{"formula": "tetragonal ordered In₀.₅Ga₀.₅Sn", "sg": "No. 123", "case": "zinc substitutional on indium (Zn_In), 1-in-8 replacement", "xc": "PBEsol", "remark": "doubtful: the cells may differ in a second way, such as a distortion that only some of them made, so their differences needn't come from the stated change", "energy of substitution [eV]": 0.94}
{"formula": "monoclinic In₄Al₃P₄As₃", "sg": "No. 8", "case": "silicon substitutional on arsenic (Si_As) (site 2 of 3), 1-in-9 replacement", "xc": "PBEsol", "energy of substitution [eV]": 1.50}
{"formula": "tetragonal Hf₅Ru₃", "sg": "No. 123", "case": "palladium substitutional on ruthenium (Pd_Ru) (site 1 of 2), 1-in-12 replacement", "xc": "MS-PBEl", "remark": "doubtful: it includes the strain energy of another functional's geometry", "energy of substitution [eV]": 0.04}
{"formula": "rhombohedral Sc₈P₃S₄O", "sg": "No. 166", "case": "iodine substitutional on sulfur (I_S) (site 1 of 2), 1-in-8 replacement", "xc": "HSE06", "energy of substitution [eV]": 2.39}
{"formula": "rhombohedral Y₈BTe₄S₃", "sg": "No. 166", "case": "carbon substitutional on sulfur (C_S), 1-in-6 replacement", "xc": "r2SCAN+SOC", "remark": "doubtful: it includes the strain energy of another functional's geometry", "energy of substitution [eV]": 3.25}
{"formula": "tetragonal BaCu₂O₂", "sg": "No. 141", "case": "cobalt substitutional on copper (Co_Cu), 1-in-12 replacement", "xc": "r2SCAN", "energy of substitution [eV]": 0.30}
{"formula": "triclinic Pb₂SnS₂Se", "sg": "No. 1", "case": "phosphorus substitutional on selenium (P_Se) (next to 3 Pb and 3 Sn), 1-in-6 replacement", "xc": "LDA", "remark": "doubtful: it includes the strain energy of another functional's geometry", "energy of substitution [eV]": 1.33}
{"formula": "tetragonal MgCr₂O₄", "sg": "No. 141", "case": "nickel substitutional on chromium (Ni_Cr), 1-in-8 replacement", "xc": "revTPSS", "remark": "doubtful: it includes the strain energy of another functional's geometry", "energy of substitution [eV]": 3.29}
{"formula": "Lu2Si2O7", "sg": "C2/m", "case": "Re substituting for Si, 1 in 6", "xc": "PBEsol", "remark": "doubtful: two programs disagree under PBEsol", "energy of substitution [eV]": 7.41}
{"formula": "BaMgLaRuO6", "sg": "I-4", "case": "Rb substituting for Ba, 1 in 4", "xc": "vdW-DF2", "remark": "not the ground state; doubtful: it includes the strain energy of another functional's geometry", "energy of substitution [eV]": 4.00}
{"formula": "monoclinic ordered Ge₀.₇₅Si₀.₂₅C", "sg": "No. 6", "case": "tin substitutional on silicon (Sn_Si), 1-in-4 replacement", "xc": "r2SCAN", "energy of substitution [eV]": 0.79}
{"formula": "rock-salt InAs", "sg": "No. 225", "case": "silver substitutional on indium (Ag_In), 1-in-16 replacement", "xc": "MACE-MPA-0 (machine-learned potential)", "remark": "doubtful", "energy of substitution [eV]": 0.75}